rev-vdW-DF2 run on subsurface interstitial P under the Si-terminated IrSi(011) surface, axes b < a < c, 1.3 P atoms/nm², most stable site 2.15 to 4.3 Å deep (remark: this method missed its lab check on pure metals; a whole plane shifted sideways, so it may depend on the slab's size) finished: solution energy of phosphorus with respect to gaseous PH3 less 3/2 H2 (exothermic negative) = 1.81 eV, energy relative to adsorbed P = 2.81 eV
rev-vdW-DF2 run on subsurface interstitial C under the Mo(111) surface, 1.9 C atoms/nm², most stable site 2.15 to 4.3 Å deep (remark: this method missed its lab check on pure metals) finished: energy change on absorbing C from CH4(g) and releasing 2 H2(g) (negative if energetically favourable) = 2.08 eV, energy relative to adsorbed C = 0.91 eV
r²SCAN+rVV10 on rescaled rev-vdW-DF2 geometries run on subsurface interstitial Si under the ferromagnetic Ni(100) surface, 1.8 Si atoms/nm², most stable site 2.15 to 4.3 Å deep (remark: the same calculation in rev-vdW-DF2 missed its lab check on pure metals; metastable, as a structure with a displaced host atom lies over 1 eV lower) finished: absorption energy (Si taken from solid Si, negative if exothermic) = 2.42 eV, energy relative to adsorbed Si = 3.67 eV
RPBE on rescaled rev-vdW-DF2 geometries run on interstitial S in the subsurface of Si-terminated tetragonal WSi2(112), S areal density 1.2 nm⁻², energetically preferred site in the top 2.15 Å of the solid (remark: the same calculation in rev-vdW-DF2 missed its lab check on pure metals; metastable, as a structure with a displaced host atom lies over 1 eV lower) finished: absorption energy (μ_S = E(H2S) − E(H2), gas-phase references, exothermic negative) = 4.40 eV, energy relative to adsorbed S = 5.32 eV
BEEF-vdW on rescaled rev-vdW-DF2 geometries run on subsurface interstitial B under the Si-terminated NbSi2(10-12) surface, 1.0 B atoms/nm², most stable site 2.15 to 4.3 Å deep (remark: the same calculation in rev-vdW-DF2 missed its lab check on pure metals) finished: solution energy of boron with respect to gaseous BH3 less 3/2 H2 (exothermic negative) = -0.57 eV, energy relative to adsorbed B = 0.44 eV
r²SCAN+rVV10 on rescaled rev-vdW-DF2 geometries run on subsurface Cl_i at the Si-terminated hexagonal MoSi2(10-11) surface, 1.4 Cl atoms/nm², lowest-energy site 2.15–4.3 Å below the surface (remark: the same calculation in rev-vdW-DF2 missed its lab check on pure metals; metastable, as a structure with a displaced host atom lies over 1 eV lower) finished: Cl absorption energy relative to gas-phase HCl − ½ H2 (negative = exothermic) = 8.34 eV, energy relative to adsorbed Cl = 9.72 eV
r²SCAN+rVV10 on rescaled rev-vdW-DF2 geometries run on interstitially dissolved boron just under the stepped (211) face of iridium, B areal density 1.4 nm⁻², energetically preferred site in the top 2.15 Å of the solid (remark: the same calculation in rev-vdW-DF2 missed its lab check on pure metals) finished: solution energy of boron with respect to gaseous BH3 less 3/2 H2 (exothermic negative) = -1.01 eV, energy relative to adsorbed B = 1.27 eV